First-principles data

[HSE] CsPS3 (Immm): theoretical band gap = 3.10 eV
[r²SCAN+SOC] Hf8C4N (R-3m), point defect Zr_Hf (3-fold site), 1 of 16 replaced (remark: doubtful: it includes the strain energy of another functional's geometry): substitution energy = 0.04 eV
[optPBE-vdW] Y2SSe2 (Cmcm), point defect He_i⁰, supercell size: 30 atoms, reference: pure elements (remark: doubtful: it includes the strain energy of another functional's geometry): formation energy = 1.01 eV
[GGA-PBEsol] K2ZrTaO6 (Fm-3m), Nb substituting for Zr, 1 in 4: substitution energy = -0.35 eV
[HSE] K3Na2I5 (Immm), (100)-oriented surface, thickness t = 9.5 Å: surface energy = 0.18 J/m2
[GGA-PBEsol] Mg5MnS6 (C2/m), point defect F_i⁰, supercell size: 36 atoms, reference: pure elements: formation energy = -1.56 eV
[r²SCAN] Ba2AuSi (R3m), point defect Va_Au⁰, supercell size: 28 atoms, reference: pure elements: formation energy = 1.83 eV
[GGA-PBEsol] Ba3Pd7In2, film with its surfaces parallel to the (100) planes, slab thickness of about 14 Å, surface indexed in the ordered cell: theoretical band gap = 0.00 eV
[HSE] SrBi2O4 (C2/m), Se substituting for O (site 2 of 4), 1 in 16 (remark: doubtful: it includes the strain energy of another functional's geometry): substitution energy = 1.56 eV
[SCAN+rVV10] Ba4N2HBr (R-3m), point defect Va_H⁰, supercell of 32 atoms: net spin moment of the cell = 1 μB, largest spin moment on one atom = 0.034 μB
[AM05] Sr2P2O7 (strontium pyrophosphate) (C2/m): hole mass (harmonic mean over directions) = 2.598 m_e
[GGA-PBEsol] Ca6Cu2N4SO (I4/mmm): volume = 15.9 Å³/atom
[HSE06+D3(BJ)] TaSn2S6 (C2/m), 2D sheet, 1 layer thick: theoretical band gap = 0.00 eV
[PBEsol+U] Ti6NO2 (P-31m), (11-20)-oriented surface, thickness t = 7.7 Å: density of states within about 0.2 eV of the Fermi level = 1.228 states/eV per atom
[r²SCAN+rVV10] Se (selenium) (P2_12_12_1), point defect Se_i⁰, supercell size: 32 atoms, reference: pure elements (remark: doubtful: it includes the strain energy of another functional's geometry): formation energy = 0.19 eV
[optB86b-vdW] BPSe4 (I-4), (100)-oriented surface, thickness t = 11.2 Å: electron affinity = 4.17 eV